Calculated properties

Crystal; Case; Method; Remark; Result
bare Cu2O(111); ordered monolayer of the phosphonic acid C2H7O3P (R-PO(OH)2 → RPO3H* + H*, R = ethyl, H* on a surface anion), 3.23 molecules per nm², 1 per cell; rev-vdW-DF2; "not checked against measurements; a non-stoichiometric surface may be more stable; includes a rearrangement of the surface"; "SAM formation energy per molecule vs the unfunctionalized surface and gas-phase precursor (negative if exothermic) -2.29 eV; area-normalized reaction energy with respect to the uncoated substrate and the vapor (negative values favorable) -7.4 eV/nm²"
bare (-111) surface of the monoclinic polymorph of HfO2; ordered monolayer of the carboxylic acid C7H6O2 (R-COOH → RCOO* + H*, R = phenyl, H* on a surface anion), grafting density 2.29 molecules/nm², 1 per simulation cell; BEEF-vdW on rev-vdW-DF2 geometries; not checked against measurements; SAM formation energy per molecule vs the unfunctionalized surface and gas-phase precursor (negative if exothermic) -2.33 eV